Fm-3m Co2MnSi(110) on P4/nmm SnO(001) by r2SCAN+rVV10 (remark: this method failed a lab check: work of separation) → work of separation 1.71 J/m^2
tetragonal praseodymium oxyiodide (001) with a cubic lead (100) overlayer, fit 2 by r2SCAN+rVV10 with HSE06 band edges (remark: this method failed a lab check: a barrier's change between two metals on one substrate; 4f levels left out) → electron injection barrier 1.22 eV, hole injection barrier 3.10 eV
iridium oxide (110)/1L-MoSe2 by r2SCAN+rVV10 → energy per unit area to separate the interface into unrelaxed slabs 0.513 J/m^2, height of the monolayer above the substrate surface 2.25 Å, work function Φ of the contact 6.14 eV, vacuum-level shift ΔE_vac upon sheet adsorption -0.852 eV
hafnium/silicon (110) Schottky contact by r²SCAN → specific interfacial energy -0.678 J/m^2
nickel monoaluminide (110)/1L-HfSe2 by r2SCAN+rVV10 → energy per unit area to separate the interface into unrelaxed slabs 0.365 J/m^2, height of the monolayer above the substrate surface 3.19 Å, work function Φ of the contact 4.89 eV, vacuum-level shift ΔE_vac upon sheet adsorption 0.165 eV
orthorhombic barium titanate (100) grown on hexagonal molybdenum diselenide (0001) by r2SCAN+rVV10 → work of separation 0.521 J/m^2, shortest distance across the interface 2.98 Å
ytterbium/aluminum arsenide (110) Schottky contact by r2SCAN with HSE06 band edges (remark: this method failed a lab check: a barrier's change between two contacts on one III–V crystal; this method failed a lab check: a barrier's change between two nitrides or other such compounds on Si or Ge) → electron injection barrier 0.523 eV, hole injection barrier 1.47 eV
tetragonal barium trisulfide (100) covered by cubic sodium hydride (100), fit 2 by r2SCAN+rVV10 with HSE06 band edges → valence-band offset (NaH minus BaS3) -0.226 eV, conduction-band offset (NaH minus BaS3) 2.22 eV